Calculations on a Hf atom (in Cl3Hf; bonded to 3 Cl, and to 3 O of the surface) of the adsorbed product of the step HfCl4 → HfCl3* + Cl* on clean (101) face of TiO2 in the anatase structure (coverage 0.86 per nm²) with HSE06 ΔSCF on r²SCAN+rVV10 geometries (remark: its lab check passed, but had no case like this; its calibration, in a metal, may not carry over; the product may have lower forms; less sure for a transition metal in a compound) yield a core-level Hf 4f7/2 binding energy (from the vacuum level of the adsorbate-free surface, calibrated to one measured line) of 22.53 eV.

Calculations on the gas-phase ion-pair formation e⁻ + OMCTS → C8H23O4Si4⁺ (SMILES [CH2][Si]1(C)O[Si](C)(C)O[Si](C)(C)O[Si](C)(C)O1) (rearranged) + H⁻ + e⁻ (parent molecule: octamethylcyclotetrasiloxane) with ωB97M-V//ωB97X-D3(BJ) (remark: not checked against measurements) yield a thermochemical threshold energy at 0 K of 8.78 eV.

Calculations on a Ga atom (neighbours O at 1.82, 1.84 and 1.85 Å; H at 1.70 Å; nearest metal Zn at 2.95 Å; 1.7 Å from the defect) at an O vacancy holding one H (charge +1; as H on metal; the missing O was bonded to 1 In, 1 Ga and 2 Zn; nearest metals Ga at 1.9 Å, Zn at 2.0 Å, Zn at 2.4 Å, In at 2.8 Å and Zn at 3.6 Å) in non-crystalline In–Ga–Zn oxide with [In]:[Ga]:[Zn] = 1:3:6 with LAK ΔSCF on r²SCAN geometries (remark: not checked against measurements; a learned potential made the glass; without the cell's charged background, about 0.2 eV higher per unit of positive charge) yield a core-level Ga 2p binding-energy shift (relative to its element's mean in the defect-free film) of 0.41 eV.

Calculations on iPrOH adsorbed on Si0.5Ge0.5(100)-(2×1), with one Cl on each dimer atom (coverage 0.82 per nm², intact) with ωB97M-V//r²SCAN+rVV10 (remark: not checked against measurements; one random arrangement of the alloy) yield an adsorption energy (negative if bound) of -0.38 eV.

With LC-ωPBE-D3(BJ)/SMD//B3LYP-D4, we obtain for the aqueous reaction CH3C(O)OOH + H13FSi9 (SMILES F[Si]12[SiH2][SiH]3[SiH2][SiH]([SiH2][SiH]1[SiH2]3)[SiH2]2) → CH3COOH + H13FOSi9 (SMILES F[Si]12O[SiH]3[SiH2][SiH]([SiH2][SiH]([SiH2]3)[SiH2]1)[SiH2]2) (undissociated molecules at 1 mol/L in pure water, no explicit solvent) (remark: checked against only a few measurements) a Gibbs energy of reaction at 25 °C of -503.0 kJ/mol.

With DD-PBE0, we obtain for interstitial H in a non-crystalline In-Ga-Zn mixed oxide (In:Ga:Zn = 1:1:4 by moles of metal) (156-atom sample no. 1) (remark: a learned potential made the glass; the activation energy is too high, to judge by measurements) a long-range migration barrier from the deepest site (charge +1) of 1.24 eV.

Calculations on the gas-phase dissociative ionization e⁻ + toluene → CH2Ph + H⁺ + 2 e⁻ with PBE0-D3(BJ)//ωB97X-D3(BJ) yield a thermochemical threshold energy at 0 K of 17.31 eV.

Calculations on a W atom (bonded to 6 F, and to O of the surface) of intact adsorbed WF6 on amorphous Al2O3 with 7.2 F per nm² (coverage 0.90 per nm²) with PBEsol ΔSCF on r²SCAN+rVV10 geometries (remark: its lab check passed, but had no case like this; one small patch, and a learned potential made the glass; the surface is metastable, as it has a lower form; its calibration, in a metal, may not carry over; a bond of the surface opens; less sure, as electrons probably drifted into a level that the hole pulls down; functionals disagree widely; less sure for a transition metal in a compound) yield a core-level W 4f7/2 binding energy (from the vacuum level of the adsorbate-free surface, calibrated to one measured line) of 43.90 eV.